DFT results

Task: estimate the r2SCAN meta-GGA result for Pd7GeSi6 (P4/mmm) (remark: doubtful: it includes the strain energy of another functional's geometry).
Answer: formation energy -0.2 eV per atom

Task: estimate the OFR2 result for orthorhombic HfTi2Pt (Ama2) (remark: doubtful: it includes the strain energy of another functional's geometry).
Answer: formation energy -0.6 eV per atom